Calculations on InF2(H2O)–NHIn(OH)2(H2O) + H2O (aqueous In–N cleavage, InN cluster model) (3 further explicit waters, in pure water, hydrolysis) with ωB97M-V/SMD//B3LYP-D4 (remark: this method missed its lab check; the metal has fewer neighbors than in many solids, so may react far more easily than its film; the metal may hold too few waters; ωB97M-V's barriers on metals are below measured ones; forms with a further bridge, which can be much lower, were left out) yield an activation free energy at 25 °C (largest rise from the reactants or any earlier minimum) of 68.7 kJ mol⁻¹ and a log10 of the Eyring rate constant per bond (s⁻¹) in pure water at 25 °C of 0.8. Calculations on the Zn-O cleavage step in wet etching of In, Ga, Zn or Sn oxide (e.g. IGZO or ITO) with aqueous H3PO4 (cluster model Zn(OH)(H2O)2-OGa(OH)2(H2O)) (3 further explicit waters, etchant at 1 mol/L, a path on which the metal first binds the new group) with LC-ωPBE-D3(BJ)/SMD//B3LYP-D4 (remark: this method missed its lab check; the metal has fewer neighbors than in many solids, so may react far more easily than its film; the metal may hold too few waters; ωB97M-V's barriers on metals are below measured ones; forms with a further bridge, which can be much lower, were left out) yield an activation free energy at 25 °C (largest rise from the reactants or any earlier minimum) of 23.2 kJ mol⁻¹ and a log₁₀(k_TST/s⁻¹) per bond (25 °C, [etchant] = 1 M) of 8.7. With PBE0-D3(BJ)/SMD//B3LYP-D4, we obtain for H2O2-mediated Sn–O bond scission in the SnO2 model cluster Sn(OH)3-OSn(OH)3 in water without cleavage of the etchant's O–O bond (3 further explicit waters, etchant at 1 mol/L, a path on which the metal first binds the new group) (remark: this method missed its lab check; the metal has fewer neighbors than in many solids, so may react far more easily than its film; the metal may hold too few waters; ωB97M-V's barriers on metals are below measured ones; forms with a further bridge, which can be much lower, were left out) an activation free energy at 25 °C (largest rise from the reactants or any earlier minimum) of 37.6 kJ mol⁻¹ and a log₁₀(k_TST/s⁻¹) per bond (25 °C, [etchant] = 1 M) of 6.2. Calculations on the acid hydrolysis of the Si-O bond in Si(OH)3-OH by aqueous H3O⁺ (6 further explicit waters, etchant at 1 mol/L, associative path) with LC-ωPBE-D3(BJ)/SMD//B3LYP-D4 (remark: this method missed its lab check; probably too high, as the hydronium must stay beside the bond) yield an activation free energy at 25 °C (largest rise from the reactants or any earlier minimum) of 67.3 kJ mol⁻¹ and a log₁₀(k_TST/s⁻¹) per bond (25 °C, [etchant] = 1 M) of 1.0. With LC-ωPBE-D3(BJ)/SMD//B3LYP-D4, we obtain for the aqueous cleavage of the Si-O bond of SiF3-OAl(OH)3⁻ (a cluster model of a silicate of Al) by water (3 further explicit waters, in pure water, associative path) (remark: this method missed its lab check; the metal has fewer neighbors than in many solids, so may react far more easily than its film; the metal may hold too few waters; forms with a further bridge, which can be much lower, were left out) an activation free energy at 25 °C (largest rise from the reactants or any earlier minimum) of 49.7 kJ mol⁻¹ and a log10 of the Eyring rate constant per bond (s⁻¹) in pure water at 25 °C of 4.1. With DLPNO-CCSD(T)/CBS//B3LYP-D4 plus ωB97M-V/SMD solvation, we obtain for wet HF etching of the Si–O bond in Si(CH3)2–O of the cyclic organosilicate low-k model Si(CH3)2O(SiH2O), aqueous (3 further explicit waters, etchant at 1 mol/L, associative path) (remark: this method missed its lab check; a structure keeps a stray imaginary mode) an activation free energy at 25 °C (largest rise from the reactants or any earlier minimum) of 43.2 kJ mol⁻¹ and a log₁₀(k_TST/s⁻¹) per bond (25 °C, [etchant] = 1 M) of 5.2. With LC-ωPBE-D3(BJ)/SMD//B3LYP-D4, we obtain for the aqueous cleavage of the Si-O bond of Si(OSiH3)2(CH3)-OSiH3 (a cluster model of a low-k organosilicate) by acid hydrolysis with H3O⁺ (3 further explicit waters, etchant at 1 mol/L, an alternative to the lowest path found, associative path) (remark: this method missed its lab check; probably too high, as the hydronium must stay beside the bond) an activation free energy at 25 °C (largest rise from the reactants or any earlier minimum) of 98.0 kJ mol⁻¹. Calculations on the Ge(GeH3)2(OH)-GeH3 germanium cluster model with its Ge-Ge bond oxidized by H2O2 and NH3 in aqueous solution (3 further explicit waters, etchant at 1 mol/L, its parts already together, multistep oxidation) with ωB97M-V/SMD//B3LYP-D4 (remark: this method missed its lab check; ωB97M-V's barriers for Ge and SiGe are far above those from measured etch rates) yield an activation free energy at 25 °C (largest rise from the reactants or any earlier minimum) of 108.3 kJ mol⁻¹ and a decadic logarithm of the Eyring–Polanyi rate per bond in s⁻¹ at 25 °C with the pre-formed etchant complex at 1 mol dm⁻³ of -6.2. Calculations on the scission by aqueous HF2⁻ of the Hf–N bond in a HfF3-NH2 cluster modeling the oxidized surface of hafnium nitride (3 further explicit waters, etchant at 1 mol/L, a path on which the metal first binds the new group) with PBE0-D3(BJ)/SMD//B3LYP-D4 (remark: this method missed its lab check; the metal has fewer neighbors than in many solids, so may react far more easily than its film; the metal may hold too few waters; ωB97M-V's barriers on metals are below measured ones) yield an activation free energy at 25 °C (largest rise from the reactants or any earlier minimum) of 50.7 kJ mol⁻¹ and a log₁₀(k_TST/s⁻¹) per bond (25 °C, [etchant] = 1 M) of 3.9. With ωB97M-V/C-PCM//B3LYP-D4, we obtain for H3PO4 cleavage of the Si-O bond of Si(CH2Cl)(CH3)2-OSiH3, a cluster model of a silylated oxide or low-k film, in water (3 further explicit waters, etchant at 1 mol/L, direct path with no adduct) (remark: this method missed its lab check) an activation free energy at 25 °C (largest rise from the reactants or any earlier minimum) of 107.4 kJ mol⁻¹ and a log₁₀(k_TST/s⁻¹) per bond (25 °C, [etchant] = 1 M) of -6.0. Calculations on the aqueous cleavage of the Hf-O bond of HfF3-OSi(OH)3 (a cluster model of a silicate of Hf) by HF (3 further explicit waters, etchant at 1 mol/L, an alternative to the lowest path found, a path on which the metal first binds the new group) with ωB97M-V/C-PCM//B3LYP-D4 (remark: this method missed its lab check; the metal has fewer neighbors than in many solids, so may react far more easily than its film; the metal may hold too few waters; ωB97M-V's barriers on metals are below measured ones; forms with a further bridge, which can be much lower, were left out) yield an activation free energy at 25 °C (largest rise from the reactants or any earlier minimum) of 35.5 kJ mol⁻¹. Calculations on the aqueous cleavage of the Si-O bond of Si(OSiH3)2(O⁻)-OSiH3 (a cluster model of SiO2 in an alkali) by acid hydrolysis with H3O⁺ (3 further explicit waters, etchant at 1 mol/L, associative path) with ωB97M-V/SMD//B3LYP-D4 (remark: this method missed its lab check) yield an activation free energy at 25 °C (largest rise from the reactants or any earlier minimum) of 66.1 kJ mol⁻¹ and a log₁₀(k_TST/s⁻¹) per bond (25 °C, [etchant] = 1 M) of 1.2.